DFT results

1. rh-diindium trioxide: PBE+D3(BJ) (remark: doubtful: it includes the strain energy of another functional's geometry) E$_{f}$ -1.58 eV per atom; vs experiment: formation enthalpy = -925.92 kJ/mol (α, 298 K)
2. tetragonal chromium monoboride in I4$_{1}$/amd: revPBE E$_{f}$ -0.53 eV per atom; vs experiment: CrB (orthorhombic, Cmcm): formation enthalpy = -78.9 kJ/mol (298 K)
3. BVCGe in R3m, sheet, 1 layer: DFT-LDA (remark: doubtful: it includes the strain energy of another functional's geometry) E$_{f}$ 0.20 eV per atom
4. ordered PtGe$_{0.25}$Si$_{0.75}$ in Pm: GGA-PBEsol (remark: doubtful: it includes the strain energy of another functional's geometry) E$_{f}$ -0.66 eV per atom
5. CN$_2$Nb$_2$W in Amm2, no. 38: PET-OMat-S (machine-learned potential) E$_{f}$ -0.74 eV per atom
6. Zn$_{2}$GeP$_{2}$Cl$_{2}$ in C2, two-dimensional crystal, 1 monolayer: PBEsol+D3(BJ) (remark: doubtful: it includes the strain energy of another functional's geometry) E$_{f}$ -0.12 eV per atom
7. CdZnSnO$_{4}$ in Pmma: MACE-MPA-0+D3(BJ) (machine-learned potential) E$_{f}$ -1.62 eV per atom
8. Pb$_{6}$SSe$_{2}$Te$_{3}$ in C2/m: GGA-PBE (remark: doubtful: it includes the strain energy of another functional's geometry) E$_{f}$ -0.47 eV per atom
9. ZrGeSi4N8 in Pm: PET-OMAD-S (machine-learned potential) E$_{f}$ -1.03 eV per atom
10. Ni$_{2}$Al$_{5}$ in P6$_{3}$/mmc: r²SCAN E$_{f}$ -0.44 eV per atom
11. Hf2SiGeO8 in Cm: r²SCAN (remark: doubtful: it includes the strain energy of another functional's geometry) E$_{f}$ -2.91 eV per atom
12. ordered GeS$_{0.2}$Te$_{0.8}$ in Cm: revPBE (remark: doubtful: it includes the strain energy of another functional's geometry) E$_{f}$ -0.09 eV per atom
13. ilmenite cadmium metastannate in R-3: GGA-PBE (remark: doubtful: it includes the strain energy of another functional's geometry) E$_{f}$ -1.42 eV per atom
14. TaW$_{2}$Mo$_{2}$C$_{5}$ in P3m1: r²SCAN+SOC E$_{f}$ -0.23 eV per atom
15. CuSn$_{4}$ in Ccce: GGA-PBE (remark: doubtful: it includes the strain energy of another functional's geometry) E$_{f}$ 0.08 eV per atom
16. C3Si in R3m: PW91 (remark: doubtful: it includes the strain energy of another functional's geometry) E$_{f}$ 0.41 eV per atom
17. t-sodium tetrathioantimonate: MACE-MPA-0 (machine-learned potential) E$_{f}$ -0.78 eV per atom
18. WCSe in Pmn2$_{1}$, two-dimensional crystal, 1 monolayer: PBE+D3(BJ) E$_{f}$ 0.56 eV per atom
19. ZnSiCl$_{6}$ in R-3: PW91 (remark: doubtful: it includes the strain energy of another functional's geometry) E$_{f}$ -0.95 eV per atom
20. Al5P3As2 in Imm2: MACE-MPA-0 (machine-learned potential) E$_{f}$ -0.57 eV per atom
21. CsK$_{3}$Pb$_{2}$O$_{6}$ in Pm: GGA-PBEsol E$_{f}$ -1.28 eV per atom
22. In3AlO6 in R3: PBE+D3(BJ) E$_{f}$ -1.97 eV per atom
23. zirconium(III) nitride in P6$_{3}$/mmc: PET-OMat-S (machine-learned potential) E$_{f}$ -1.47 eV per atom; vs experiment: ZrN (fcc metal lattice, Fm-3m): formation enthalpy = -365.3 kJ/mol (298 K)
24. MgCd3SnSiO8 in R3m: PW91 (remark: doubtful: it includes the strain energy of another functional's geometry) E$_{f}$ -1.68 eV per atom
25. Zn$_{3}$CdGe$_{2}$Si$_{2}$O$_{12}$ in P1: MACE-MPA-0 (machine-learned potential) E$_{f}$ -1.83 eV per atom
26. TaNbW$_{2}$S$_{7}$O in Cm: r²SCAN E$_{f}$ -0.97 eV per atom
27. CoNiSi4 in R-3m: GGA-PBEsol E$_{f}$ -0.54 eV per atom
28. Cd$_{2}$Zn$_{2}$TeSe$_{3}$ in Fmm2: GGA-PBE E$_{f}$ -0.59 eV per atom
29. PtSn$_{4}$ in Ccce: GGA-PBEsol E$_{f}$ -0.33 eV per atom
30. AlIn$_{3}$Ga$_{2}$Se$_{6}$, two-dimensional crystal: LAK (remark: doubtful: it includes the strain energy of another functional's geometry) E$_{f}$ -0.70 eV per atom
31. MnCo2 in P-3m1: MS2 (remark: doubtful: it includes the strain energy of another functional's geometry) E$_{f}$ 0.20 eV per atom
32. calcium magnesium silicide in Pnma: r²SCAN+D3(BJ) (remark: doubtful: it includes the strain energy of another functional's geometry) E$_{f}$ -0.52 eV per atom